Relaxed structures from a DFT study of an Al vacancy near the interface of Al2O3 on Al0.25Ga0.75N(0001)

They can include metastable forms and reference structures, such as a clean host or a free molecule. Learned potentials proposed many of the starting structures, and made any amorphous part.

A periodic cell (Al70Ga56H4N75O79, charge +1), relaxed in HSE06:
284
Lattice="11.4785 0 0 -0.4415 11.47 0 -0.3357 -0.4538 23.5157" pbc="T T T"
N 3.489 0.891 0.014
N 5.577 3.187 0.036
N 2.528 4.008 0.107
N 10.946 4.799 0.111
N 7.84 5.5 0.07
N 0.801 10.095 0.066
N 0.348 1.689 0.184
N 8.721 2.404 0.152
N 4.712 6.291 0.198
N 6.924 8.594 0.184
N 6.539 0.168 0.301
N 1.732 7.082 0.268
N 10.038 7.846 0.324
N 3.946 9.333 0.253
N 9.112 10.925 0.325
Al 5.183 1.466 0.698
Ga 2.172 2.192 0.689
Ga 10.471 3.013 0.741
Ga 7.347 3.724 0.677
Ga 2.565 10.628 0.733
Ga 4.318 4.466 0.753
Ga 1.217 5.257 0.79
Ga 9.568 6.003 0.799
Ga 6.537 6.767 0.772
Al 3.484 7.568 0.825
Ga 0.352 8.349 0.835
Al 5.673 9.842 0.839
Ga 10.95 11.349 0.788
Al 8.283 0.724 0.872
Ga 8.667 9.097 0.891
N 5.182 1.4 2.643
N 2.137 2.182 2.667
N 10.51 2.974 2.702
N 7.395 3.732 2.684
N 4.309 4.489 2.721
N 6.517 6.803 2.735
N 3.391 7.554 2.715
N 5.669 9.899 2.728
N 2.555 10.675 2.734
N 10.945 11.382 2.737
N 8.24 0.687 2.756
N 1.233 5.306 2.751
N 9.608 6.017 2.76
N 0.393 8.307 2.782
N 8.727 9.095 2.814
Al 3.446 0.959 3.244
Al 6.502 0.188 3.319
Ga 0.359 1.705 3.337
Ga 8.73 2.482 3.342
Ga 5.639 3.199 3.303
Ga 2.541 3.981 3.326
Ga 7.828 5.507 3.347
Ga 4.749 6.281 3.338
Ga 3.875 9.364 3.272
Ga 0.809 10.122 3.341
Ga 10.943 4.751 3.369
Al 1.677 7.044 3.359
Ga 10.067 7.807 3.37
Ga 6.955 8.581 3.393
Ga 9.161 10.895 3.38
N 3.461 1.183 5.145
N 6.518 0.18 5.233
N 4.05 9.182 5.199
N 0.299 1.731 5.309
N 8.777 2.48 5.309
N 5.653 3.219 5.271
N 2.535 3.987 5.29
N 10.92 4.708 5.337
N 7.807 5.545 5.307
N 4.796 6.296 5.304
N 1.659 7.03 5.271
N 10.028 7.825 5.33
N 0.56 10.059 5.265
N 9.155 10.845 5.343
N 7.007 8.556 5.351
Ga 8.281 0.693 5.924
Ga 5.222 1.441 5.918
Al 10.489 2.969 5.946
Ga 7.418 3.741 5.915
Ga 4.318 4.492 5.886
Ga 9.592 6.017 5.92
Al 6.53 6.803 5.906
Ga 3.411 7.514 5.938
Al 8.745 9.084 5.93
Ga 5.697 9.883 5.933
Ga 11.338 -0.03 5.992
Ga 2.044 2.231 5.97
Ga 1.208 5.249 5.951
Ga 0.331 8.266 5.964
N 4.266 4.488 7.829
N 6.531 6.805 7.796
N 8.756 9.099 7.828
N -0.071 -0.044 7.933
N 8.274 0.707 7.885
N 5.158 1.442 7.855
N 2.046 2.234 7.93
N 10.495 2.904 7.859
N 7.434 3.7 7.868
N 1.246 5.229 7.927
N 9.613 6.008 7.863
N 3.429 7.607 7.873
N 0.342 8.305 7.897
N 5.592 9.875 7.863
N 2.555 10.595 8.126
Ga 5.629 3.239 8.447
Ga 4.765 6.282 8.423
Ga 6.972 8.609 8.447
Ga 6.497 0.192 8.522
Ga 3.401 0.977 8.539
Al 8.744 2.451 8.466
Al 2.567 3.981 8.491
Ga 10.901 4.718 8.514
Ga 7.838 5.52 8.474
Ga 1.675 7.048 8.531
Ga 10.045 7.782 8.519
Al 3.905 9.325 8.495
Ga 9.175 10.887 8.515
Al 0.318 1.695 8.568
Ga 0.736 10.075 8.577
N 8.774 2.47 10.346
N 4.768 6.275 10.339
N 5.601 3.268 10.378
N 2.649 3.982 10.396
N 7.807 5.536 10.42
N 6.938 8.699 10.376
N 3.86 9.405 10.382
N 6.456 0.207 10.474
N 3.364 0.902 10.499
N 0.299 1.683 10.509
N 10.872 4.699 10.48
N 1.69 7.029 10.493
N 10.057 7.756 10.46
N 0.832 10.039 10.528
N 9.209 10.883 10.456
Ga 7.402 3.716 10.926
Ga 1.229 5.199 10.905
Ga 5.125 1.517 11.05
Al 4.382 4.559 10.998
Ga 6.502 6.865 10.972
Ga 3.493 7.586 10.992
Ga 8.746 9.106 11.016
Al 5.601 9.909 11.008
Ga 8.279 0.692 11.07
Ga 2.077 2.238 11.092
Al 10.451 2.935 11.057
Al 2.548 10.6 11.118
Ga -0.072 -0.179 11.212
Ga 9.533 6.008 11.185
Ga 0.331 8.246 11.171
H 8.315 0.71 12.607
O 1.158 4.992 12.728
O 6.606 7.356 12.729
O 5.329 9.911 12.74
O 7.332 3.361 12.752
O 4.742 4.761 12.757
O 3.883 7.476 12.784
O 9.077 8.955 12.831
O 4.734 2.025 12.855
O 10.399 2.979 12.876
O 2.588 10.781 12.908
O 1.873 2.434 13.002
O 9.003 6.109 13.012
O -0.245 10.728 13.004
O 0.238 7.868 13.059
Al 5.692 3.382 13.64
Al 8.164 7.646 13.571
Al 0.5 3.574 13.684
Al 5.328 8.296 13.709
Al 8.749 2.847 13.763
Al 4.002 6.036 13.81
Al 0.842 6.369 13.802
Al 4.157 10.739 13.848
Al 3.322 2.163 13.998
Al 10.578 9.187 13.968
Al 1.14 11.148 14.201
O 8.698 1.273 14.626
O -0.363 5.339 14.596
O 2.418 6.165 14.656
O 5.552 0.402 14.821
Al 9.335 5.701 14.804
O 6.974 8.562 14.76
O 4.157 3.529 14.852
O 5.114 6.78 14.919
O 4.246 9.306 14.874
O 3.112 0.674 14.989
O 9.605 7.598 14.991
O 0.449 0.794 15.08
O 6.705 2.909 15.085
O 9.028 3.953 15.059
O 0.747 9.639 15.126
O 9.482 10.192 15.126
Al 10.174 0.444 15.271
Al 7.054 1.08 15.442
O 0.85 3.349 15.41
O 7.529 5.853 15.533
Al 8.012 9.543 15.85
Al 6.519 7.238 16.016
Al 7.506 4.139 16.189
Al -0.115 4.74 16.336
Al 4.527 0.751 16.361
Al 2.363 6.348 16.426
O 7.278 11.011 16.414
Al 0.553 1.931 16.567
Al 4.356 3.857 16.596
Al 4.034 9.028 16.563
O 2.521 8.098 16.737
O 10.315 1.289 16.787
O 9.752 5.688 16.819
Al 0.992 9.101 16.776
O 0.742 6.149 16.858
Al 9.65 7.469 16.915
O 6.159 1.336 17.039
O 7.992 8.17 16.983
O 3.819 2.26 17.134
O 5.934 4.417 17.232
O 5.315 7.946 17.227
O 3.269 5.109 17.296
O 10.809 8.775 17.305
O 3.957 10.66 17.303
O -0.201 3.415 17.562
O 8.494 3.706 17.673
Al 7.168 0.288 17.936
O 1.516 1.333 18.01
Al 9.612 2.387 17.959
O 1.565 9.804 18.362
Al 9.082 5.245 18.563
O 8.49 1.106 18.654
Al 3.257 2.232 18.81
O 9.728 7.108 18.863
Al 5.066 7.585 18.947
Al 10.283 9.216 18.975
Al 1.522 -0.086 19.102
Al 5.888 4.548 19.052
O 5.903 10.705 19.091
O 2.105 3.592 19.229
Al 2.925 5.222 19.244
O 8.686 10.018 19.225
Al 4.086 10.569 19.214
O -0.632 10.927 19.184
Al 0.276 3.361 19.342
O 4.647 5.923 19.308
O 3.74 8.732 19.27
O 1.68 6.564 19.354
O 3.397 0.524 19.476
O 10.553 2.064 19.487
O 4.782 3.197 19.528
O 10.64 4.84 19.511
Al 1.942 8.367 19.525
Al 9.846 0.394 19.568
O 7.526 5.122 19.576
Al -0.185 6.574 19.695
Al 7.108 9.604 19.726
O 6.49 8.015 19.812
O 0.115 8.431 19.958
O 1.582 -0.348 21.02
O 6.705 1.998 21.224
O 0.539 3.524 21.223
O 3.039 5.046 21.172
O 3.982 10.531 21.193
O 9.285 0.528 21.294
O 2.043 8.586 21.347
O 3.403 2.202 21.429
Al 5.219 2.857 21.404
O 5.789 4.678 21.42
Al 3.181 0.376 21.533
O 8.924 3.766 21.478
Al 7.584 5.045 21.507
O 10.812 6.291 21.46
O 7.229 9.673 21.497
O 8.013 6.84 21.607
O 4.819 7.559 21.603
O 10.021 9.197 21.63
Al 0.469 9.517 21.621
Al 2.236 3.559 21.733
Al 10.583 4.467 21.7
Al 6.621 7.99 21.75
Al 8.323 2.038 21.767
Al 4.466 5.812 21.841
Al 3.666 8.922 21.893
Al 9.622 7.459 22.011
Al 8.741 10.393 22.018
H -0.006 1.216 22.68
H 6.24 -0.307 22.793
H 1.362 6.649 22.765

A periodic cell (Al70Ga56H4N75O79, charge +1, net moment 4 μB), relaxed in HSE06:
284
Lattice="11.4785 0 0 -0.4415 11.47 0 -0.3357 -0.4538 23.5157" pbc="T T T"
N 3.489 0.891 0.015
N 5.578 3.187 0.036
N 2.529 4.008 0.106
N 10.946 4.799 0.11
N 7.84 5.499 0.07
N 0.801 10.095 0.066
N 0.348 1.689 0.183
N 8.721 2.403 0.152
N 4.713 6.29 0.197
N 6.924 8.594 0.183
N 6.539 0.168 0.3
N 1.732 7.082 0.267
N 10.038 7.846 0.324
N 3.946 9.333 0.254
N 9.112 10.925 0.324
Al 5.183 1.465 0.698
Ga 2.172 2.192 0.688
Ga 10.471 3.013 0.741
Ga 7.348 3.724 0.677
Ga 2.565 10.627 0.733
Ga 4.318 4.466 0.753
Ga 1.217 5.257 0.789
Ga 9.568 6.003 0.799
Ga 6.537 6.767 0.772
Al 3.484 7.567 0.824
Ga 0.353 8.348 0.834
Al 5.674 9.842 0.838
Ga 10.95 11.35 0.787
Al 8.283 0.724 0.872
Ga 8.668 9.097 0.891
N 5.183 1.4 2.643
N 2.137 2.183 2.667
N 10.511 2.974 2.702
N 7.396 3.731 2.684
N 4.31 4.489 2.721
N 6.517 6.803 2.735
N 3.391 7.552 2.713
N 5.67 9.899 2.726
N 2.556 10.675 2.737
N 10.944 11.382 2.735
N 8.24 0.687 2.756
N 1.233 5.306 2.751
N 9.608 6.017 2.76
N 0.393 8.306 2.779
N 8.728 9.095 2.813
Al 3.447 0.961 3.244
Al 6.502 0.188 3.318
Ga 0.36 1.705 3.337
Ga 8.731 2.481 3.342
Ga 5.64 3.198 3.303
Ga 2.542 3.981 3.326
Ga 7.828 5.507 3.347
Ga 4.749 6.281 3.337
Ga 3.877 9.361 3.27
Ga 0.807 10.12 3.339
Ga 10.944 4.75 3.369
Al 1.678 7.044 3.358
Ga 10.068 7.806 3.37
Ga 6.956 8.581 3.392
Ga 9.161 10.895 3.379
N 3.464 1.191 5.144
N 6.518 0.179 5.232
N 4.056 9.173 5.193
N 0.301 1.73 5.309
N 8.778 2.479 5.309
N 5.654 3.219 5.271
N 2.536 3.988 5.289
N 10.921 4.707 5.337
N 7.807 5.544 5.306
N 4.797 6.294 5.304
N 1.66 7.03 5.27
N 10.027 7.824 5.329
N 0.55 10.054 5.26
N 9.154 10.845 5.342
N 7.008 8.556 5.351
Ga 8.281 0.693 5.924
Ga 5.223 1.442 5.919
Al 10.49 2.968 5.946
Ga 7.419 3.741 5.915
Ga 4.319 4.491 5.887
Ga 9.593 6.016 5.92
Al 6.531 6.803 5.906
Ga 3.412 7.512 5.937
Al 8.746 9.083 5.93
Ga 5.697 9.882 5.932
Ga 11.338 -0.031 5.991
Ga 2.045 2.232 5.97
Ga 1.208 5.249 5.951
Ga 0.331 8.264 5.963
N 4.266 4.488 7.83
N 6.531 6.806 7.796
N 8.757 9.099 7.828
N -0.07 -0.044 7.933
N 8.274 0.707 7.884
N 5.158 1.442 7.856
N 2.047 2.234 7.93
N 10.496 2.904 7.859
N 7.435 3.7 7.868
N 1.247 5.229 7.927
N 9.614 6.008 7.863
N 3.43 7.608 7.872
N 0.343 8.305 7.897
N 5.592 9.876 7.863
N 2.557 10.597 8.135
Ga 5.63 3.24 8.448
Ga 4.766 6.283 8.423
Ga 6.972 8.609 8.447
Ga 6.498 0.192 8.522
Ga 3.401 0.979 8.543
Al 8.745 2.451 8.466
Al 2.568 3.981 8.491
Ga 10.902 4.718 8.514
Ga 7.839 5.52 8.474
Ga 1.676 7.048 8.531
Ga 10.046 7.782 8.519
Al 3.905 9.325 8.498
Ga 9.176 10.887 8.514
Al 0.319 1.695 8.568
Ga 0.737 10.076 8.578
N 8.774 2.47 10.346
N 4.768 6.276 10.338
N 5.602 3.269 10.379
N 2.65 3.982 10.396
N 7.808 5.537 10.419
N 6.939 8.699 10.376
N 3.861 9.404 10.384
N 6.457 0.207 10.474
N 3.365 0.904 10.502
N 0.3 1.683 10.509
N 10.873 4.699 10.48
N 1.691 7.029 10.493
N 10.058 7.757 10.46
N 0.833 10.039 10.529
N 9.21 10.884 10.455
Ga 7.403 3.717 10.927
Ga 1.23 5.199 10.905
Al 4.383 4.559 10.998
Ga 6.503 6.865 10.971
Ga 3.493 7.586 10.993
Ga 8.747 9.106 11.016
Al 5.602 9.908 11.009
Ga 8.28 0.692 11.07
Ga 5.126 1.518 11.052
Ga 2.077 2.239 11.094
Al 10.452 2.936 11.057
Al 2.549 10.601 11.119
Ga -0.071 -0.179 11.212
Ga 9.534 6.008 11.185
Ga 0.331 8.247 11.172
H 8.317 0.71 12.607
O 1.159 4.994 12.728
O 6.608 7.356 12.728
O 5.332 9.91 12.741
O 7.334 3.362 12.753
O 4.743 4.762 12.757
O 3.885 7.476 12.784
O 9.078 8.956 12.831
O 4.735 2.027 12.856
O 10.4 2.98 12.876
O 2.59 10.782 12.909
O 1.874 2.436 13.002
O 9.004 6.11 13.012
O -0.244 10.729 13.004
O 0.239 7.869 13.06
Al 5.693 3.384 13.64
Al 8.165 7.646 13.57
Al 0.501 3.575 13.685
Al 5.33 8.295 13.709
Al 8.751 2.848 13.763
Al 4.002 6.035 13.811
Al 0.842 6.37 13.802
Al 4.16 10.738 13.848
Al 3.322 2.165 13.999
Al 10.58 9.188 13.968
Al 1.141 11.15 14.202
O 8.698 1.274 14.626
O -0.362 5.34 14.596
O 2.419 6.166 14.657
O 5.552 0.402 14.821
Al 9.336 5.702 14.805
O 6.975 8.562 14.76
O 4.157 3.532 14.852
O 5.115 6.78 14.919
O 4.248 9.306 14.874
O 3.111 0.677 14.991
O 9.606 7.599 14.991
O 0.449 0.795 15.08
O 6.704 2.91 15.086
O 9.029 3.953 15.059
O 0.748 9.64 15.127
O 9.483 10.193 15.126
Al 10.174 0.445 15.271
Al 7.054 1.081 15.442
O 0.851 3.35 15.411
O 7.53 5.853 15.534
Al 8.013 9.543 15.85
Al 6.52 7.238 16.016
Al 7.507 4.139 16.189
Al -0.114 4.74 16.337
Al 4.526 0.752 16.361
Al 2.363 6.348 16.427
O 7.278 11.011 16.414
Al 0.554 1.931 16.567
Al 4.357 3.858 16.597
Al 4.035 9.028 16.563
O 2.521 8.099 16.737
O 10.315 1.289 16.787
O 9.753 5.689 16.82
Al 0.992 9.102 16.777
O 0.742 6.15 16.858
Al 9.651 7.469 16.915
O 6.159 1.336 17.039
O 7.993 8.17 16.984
O 3.82 2.261 17.135
O 5.934 4.418 17.233
O 5.315 7.946 17.227
O 3.27 5.11 17.297
O 10.809 8.775 17.305
O 3.957 10.66 17.303
O -0.201 3.416 17.562
O 8.494 3.706 17.673
Al 7.168 0.288 17.936
O 1.515 1.334 18.01
Al 9.612 2.388 17.959
O 1.566 9.804 18.363
Al 9.082 5.245 18.563
O 8.49 1.106 18.654
Al 3.259 2.233 18.811
O 9.729 7.108 18.863
Al 5.066 7.585 18.947
Al 10.283 9.216 18.975
Al 1.522 -0.085 19.102
Al 5.889 4.548 19.053
O 5.904 10.705 19.09
O 2.106 3.592 19.23
Al 2.925 5.223 19.244
O 8.687 10.018 19.224
Al 4.086 10.57 19.214
O -0.632 10.927 19.185
Al 0.277 3.361 19.342
O 4.648 5.923 19.309
O 3.741 8.733 19.27
O 1.68 6.565 19.354
O 3.398 0.525 19.476
O 10.553 2.064 19.487
O 4.783 3.197 19.528
O 10.64 4.84 19.512
Al 1.942 8.367 19.525
Al 9.846 0.394 19.567
O 7.527 5.122 19.576
Al -0.185 6.574 19.695
Al 7.108 9.604 19.725
O 6.49 8.015 19.812
O 0.115 8.431 19.958
O 1.582 -0.347 21.02
O 6.706 1.997 21.225
O 0.54 3.523 21.222
O 3.04 5.046 21.172
O 3.982 10.531 21.193
O 9.285 0.528 21.293
O 2.043 8.587 21.347
O 3.403 2.202 21.429
Al 5.22 2.857 21.406
O 5.79 4.678 21.419
Al 3.182 0.376 21.533
O 8.925 3.766 21.477
Al 7.585 5.045 21.507
O 10.813 6.291 21.46
O 7.23 9.673 21.497
O 8.013 6.841 21.606
O 4.819 7.56 21.603
O 10.021 9.198 21.63
Al 0.47 9.517 21.621
Al 2.237 3.559 21.732
Al 10.584 4.466 21.699
Al 6.621 7.99 21.749
Al 8.323 2.038 21.767
Al 4.467 5.812 21.84
Al 3.667 8.922 21.892
Al 9.622 7.459 22.01
Al 8.741 10.393 22.018
H -0.006 1.217 22.679
H 6.241 -0.306 22.792
H 1.362 6.648 22.763

A periodic cell (Al70Ga56H4N75O79, net moment 3 μB), relaxed in HSE06:
284
Lattice="11.4785 0 0 -0.4415 11.47 0 -0.3357 -0.4538 23.5157" pbc="T T T"
N 3.49 0.891 0.01
N 5.575 3.187 0.036
N 2.528 4.006 0.112
N 10.947 4.799 0.117
N 7.841 5.5 0.072
N 0.8 10.095 0.062
N 0.35 1.688 0.191
N 8.721 2.403 0.155
N 4.711 6.292 0.203
N 6.922 8.595 0.186
N 6.538 0.167 0.307
N 1.732 7.084 0.274
N 10.039 7.848 0.327
N 3.947 9.332 0.25
N 9.113 10.924 0.327
Al 5.178 1.463 0.712
Ga 2.175 2.187 0.706
Ga 7.346 3.724 0.688
Ga 2.565 10.627 0.746
Ga 10.473 3.011 0.752
Ga 4.317 4.467 0.766
Ga 1.22 5.258 0.803
Ga 9.569 6.005 0.81
Ga 6.536 6.768 0.783
Al 3.484 7.573 0.84
Ga 0.354 8.354 0.849
Ga 10.954 11.346 0.802
Al 8.282 0.722 0.881
Ga 8.666 9.097 0.901
Al 5.668 9.841 0.852
N 5.178 1.398 2.651
N 2.14 2.178 2.676
N 10.51 2.975 2.707
N 7.393 3.732 2.688
N 4.31 4.49 2.727
N 6.516 6.805 2.739
N 3.391 7.558 2.723
N 5.664 9.899 2.735
N 2.554 10.673 2.716
N 10.949 11.379 2.743
N 8.241 0.687 2.76
N 1.234 5.305 2.757
N 9.607 6.019 2.765
N 0.395 8.31 2.788
N 8.725 9.095 2.819
Al 6.501 0.187 3.331
Al 3.442 0.943 3.286
Ga 0.361 1.702 3.349
Ga 5.635 3.194 3.318
Ga 2.543 3.976 3.342
Ga 3.864 9.374 3.319
Ga 8.73 2.481 3.352
Ga 10.944 4.752 3.379
Ga 7.826 5.508 3.357
Ga 4.745 6.286 3.353
Al 1.678 7.047 3.371
Ga 10.071 7.812 3.385
Ga 6.95 8.586 3.407
Ga 0.823 10.126 3.383
Ga 9.166 10.895 3.394
N 6.523 0.183 5.237
N 3.45 1.135 5.166
N 4.003 9.227 5.226
N 0.3 1.733 5.312
N 8.778 2.482 5.314
N 5.653 3.216 5.279
N 2.533 3.986 5.298
N 10.92 4.709 5.342
N 7.806 5.546 5.312
N 4.793 6.297 5.312
N 1.658 7.029 5.275
N 10.031 7.828 5.337
N 0.621 10.075 5.288
N 9.161 10.848 5.35
N 7.005 8.561 5.359
Ga 8.281 0.689 5.926
Ga 5.195 1.426 5.914
Al 10.494 2.966 5.948
Ga 7.414 3.74 5.917
Ga 4.316 4.493 5.888
Ga 9.595 6.024 5.923
Al 6.526 6.808 5.908
Ga 3.411 7.551 5.932
Al 8.745 9.088 5.932
Ga 5.659 9.884 5.928
Ga 11.372 -0.048 5.985
Ga 2.064 2.205 5.963
Ga 1.212 5.253 5.953
Ga 0.348 8.299 5.958
N 4.267 4.489 7.833
N 6.531 6.806 7.799
N 8.756 9.1 7.832
N -0.072 -0.042 7.933
N 8.276 0.709 7.888
N 5.161 1.446 7.857
N 2.047 2.236 7.93
N 10.494 2.907 7.862
N 7.435 3.702 7.872
N 1.246 5.229 7.931
N 9.613 6.01 7.866
N 3.431 7.607 7.875
N 0.342 8.305 7.898
N 5.594 9.876 7.867
N 2.555 10.599 8.057
Ga 5.627 3.236 8.442
Ga 4.76 6.288 8.417
Ga 6.967 8.614 8.441
Ga 6.496 0.192 8.512
Ga 3.394 0.948 8.507
Al 8.745 2.451 8.463
Al 2.568 3.976 8.485
Ga 10.903 4.719 8.509
Ga 7.838 5.522 8.47
Ga 1.677 7.052 8.522
Ga 10.051 7.788 8.512
Al 3.88 9.35 8.467
Ga 0.769 10.087 8.544
Ga 9.182 10.889 8.507
Al 0.323 1.693 8.557
N 8.775 2.472 10.346
N 4.769 6.275 10.338
N 5.603 3.27 10.379
N 2.65 3.983 10.395
N 7.809 5.537 10.42
N 6.94 8.698 10.376
N 3.862 9.404 10.373
N 6.459 0.207 10.472
N 3.366 0.903 10.488
N 0.3 1.684 10.505
N 10.873 4.7 10.481
N 1.692 7.029 10.492
N 10.058 7.757 10.459
N 0.834 10.04 10.517
N 9.209 10.885 10.455
Ga 7.403 3.717 10.921
Ga 1.231 5.2 10.897
Ga 5.122 1.515 11.033
Al 10.454 2.935 11.049
Al 4.383 4.56 10.991
Ga 6.503 6.867 10.963
Ga 3.496 7.593 10.979
Ga 8.747 9.107 11.006
Al 5.597 9.907 10.995
Ga 8.279 0.691 11.062
Ga 2.082 2.234 11.074
Al 2.551 10.601 11.097
Ga -0.066 -0.182 11.194
Ga 9.535 6.01 11.177
Ga 0.335 8.253 11.156
H 8.317 0.723 12.602
O 1.154 4.99 12.726
O 6.605 7.35 12.727
O 5.335 9.907 12.734
O 7.336 3.368 12.753
O 4.738 4.759 12.756
O 3.883 7.477 12.779
O 9.075 8.959 12.828
O 4.741 2.022 12.852
O 10.404 2.978 12.874
O 2.591 10.786 12.9
O 1.878 2.43 12.996
O 9.005 6.111 13.011
O -0.245 10.73 12.999
O 0.236 7.872 13.056
Al 5.693 3.382 13.632
Al 8.163 7.647 13.562
Al 0.51 3.562 13.672
Al 5.327 8.294 13.698
Al 8.755 2.848 13.755
Al 3.999 6.038 13.803
Al 0.838 6.37 13.792
Al 4.162 10.736 13.835
Al 3.328 2.159 13.987
Al 10.58 9.193 13.952
Al 1.143 11.15 14.19
O 8.698 1.277 14.627
O -0.365 5.354 14.601
O 2.414 6.167 14.652
O 5.552 0.397 14.818
Al 9.333 5.704 14.799
O 6.973 8.561 14.757
O 4.157 3.524 14.851
O 5.11 6.779 14.917
O 4.246 9.306 14.868
O 3.111 0.678 14.99
O 9.596 7.6 14.992
O 0.45 0.797 15.073
O 6.701 2.908 15.085
O 9.027 3.954 15.055
O 0.752 9.645 15.125
O 9.485 10.193 15.121
Al 10.177 0.445 15.263
Al 7.053 1.08 15.436
O 0.844 3.351 15.404
O 7.526 5.85 15.537
Al 8.015 9.54 15.842
Al 6.516 7.238 16.01
Al 7.506 4.136 16.186
Al -0.117 4.74 16.332
Al 4.523 0.749 16.356
Al 2.361 6.345 16.422
O 7.279 11.008 16.407
Al 0.554 1.93 16.561
Al 4.358 3.854 16.593
Al 4.032 9.026 16.557
O 2.518 8.097 16.732
O 10.316 1.285 16.783
O 9.75 5.69 16.822
Al 0.992 9.105 16.774
O 0.746 6.139 16.87
Al 9.647 7.47 16.913
O 6.159 1.331 17.035
O 7.99 8.172 16.982
O 3.822 2.259 17.138
O 5.935 4.412 17.235
O 5.313 7.946 17.223
O 3.273 5.109 17.291
O 10.809 8.774 17.303
O 3.956 10.657 17.299
O -0.203 3.412 17.557
O 8.495 3.703 17.67
Al 7.17 0.282 17.93
O 1.512 1.329 18.004
Al 9.615 2.385 17.955
O 1.565 9.803 18.361
O 8.491 1.103 18.648
Al 9.082 5.244 18.561
Al 3.266 2.234 18.817
O 9.727 7.114 18.863
Al 5.066 7.585 18.945
Al 10.28 9.211 18.976
Al 1.521 -0.086 19.101
Al 5.889 4.547 19.056
O 5.904 10.704 19.087
O 2.105 3.592 19.22
Al 2.927 5.221 19.244
O 8.684 10.018 19.218
Al 4.084 10.569 19.213
O -0.634 10.924 19.184
Al 0.275 3.364 19.339
O 4.648 5.922 19.301
O 3.739 8.731 19.264
O 1.683 6.564 19.357
O 3.398 0.524 19.471
O 10.554 2.063 19.484
O 4.784 3.197 19.532
O 10.642 4.843 19.5
Al 1.942 8.367 19.526
Al 9.845 0.392 19.567
O 7.528 5.12 19.576
Al -0.186 6.573 19.694
Al 7.108 9.604 19.727
O 6.489 8.015 19.811
O 0.116 8.429 19.957
O 1.582 -0.347 21.016
O 6.708 2.005 21.223
O 0.541 3.531 21.22
O 3.043 5.042 21.172
O 3.98 10.529 21.187
O 9.283 0.527 21.292
O 2.044 8.588 21.344
O 3.4 2.203 21.424
Al 5.22 2.858 21.419
O 5.789 4.682 21.42
Al 3.18 0.375 21.542
O 8.928 3.767 21.479
Al 7.585 5.045 21.516
O 10.808 6.288 21.457
O 7.23 9.673 21.497
O 8.012 6.842 21.606
O 4.818 7.558 21.599
O 10.018 9.197 21.624
Al 0.471 9.518 21.627
Al 2.236 3.559 21.744
Al 10.586 4.466 21.715
Al 8.324 2.039 21.775
Al 6.62 7.991 21.757
Al 4.465 5.813 21.852
Al 3.666 8.922 21.899
Al 9.622 7.459 22.016
Al 8.741 10.394 22.024
H -0.002 1.213 22.687
H 6.238 -0.308 22.799
H 1.363 6.651 22.771
